DFT results

At the rev-vdW-DF2 level, Mn_6 on single-layer MoS2 (lowest-energy structure found, unreacted with the surface) (remark: the same calculation in r2SCAN+rVV10 missed its lab check; rests on an intact structure that is metastable against reacting with the surface) shows an energy to split into supported clusters of 4 and 2 atoms of 1.32 eV and an energy to split into supported clusters of 3 and 3 atoms of 1.56 eV.